Calculated properties

trigonal ordered MgSe<sub>0.25</sub>Te<sub>0.75</sub> (P3m1, no. 156), neutral magnesium vacancy defect (VMg) (site 3 of 4), -1% biaxial epitaxial strain on (0001) (ordered-phase indexing), 32-atom simulation cell by r2SCAN (remark: doubtful: the moment doesn't fit the electron count, so bands are partly filled on this k-mesh) -> total magnetization of the cell 1.777 μB, largest on-site spin moment 0.287 μB
tetragonal Ba<sub>6</sub>SiGeO<sub>10</sub> (I-42m, no. 121) by PBEsol -> ΔE<sub>mix</sub> vs. I4/mcm Ba<sub>3</sub>SiO<sub>5</sub> and I4/mcm Ba<sub>3</sub>GeO<sub>5</sub> 2.282 meV/atom
cubic CrSi (P2<sub>1</sub>3, no. 198), (0 0 1) slab, film thickness 4.5 Å by PBEsol (remark: doubtful) -> work function 4.67 eV; vs experiment: CrSi (P213): work function = 3.47 eV (298 K)
Y2CeH9 (P-3m1), neutral V_{Y} center, periodic cell with 36 atoms by PBEsol -> largest on-site spin moment 0.189 μB
cubic CoSbS (P2<sub>1</sub>3, no. 198), cobalt-site nickel (NiCo), 12.5% Ni substitution by r2SCAN -> length of lattice vector a 5.840 Å, doped-site bond distance d<sub>avg</sub>, averaged over the 6 nearest neighbours 2.458 Å, relative change in mean atomic volume 0.691 %
monoclinic W<sub>2</sub>MoS<sub>6</sub> (Cm, no. 8), sheet, 2 ML by PBE (remark: doubtful) -> ionization energy 5.25 eV
orthorhombic WGeSi (Cmcm, no. 63) by PET-OMat-S (machine-learned potential) -> enthalpy of formation -0.10 eV per atom
1T-TaS<sub>2</sub> (P-3m1, no. 164), sheet, 4 ML by PBE -> theoretical band gap E<sub>g</sub> 0.00 eV
trigonal ordered GaAs<sub>0.5</sub>Sb<sub>0.5</sub> (P3m1, no. 156), (11-20) slab, film thickness 10.6 Å by SCAN -> electron affinity 4.03 eV
monoclinic ordered Ge<sub>0.8</sub>Si<sub>0.2</sub> (C2/m, no. 12), (0 0 1) slab, H-terminated 5.5 Å slab by PBE -> surface energy referenced to the bulk and molecular H<sub>2</sub> 0.517 J m⁻²
MnMoN2 (P63/mmc), (11-20) surface, 4.2 Å film by LDA -> theoretical band gap E<sub>g</sub> 0.00 eV
CSi3 (P-4m2) by PBEsol -> length of lattice vector a 3.417 Å, cell parameter along the c axis 5.008 Å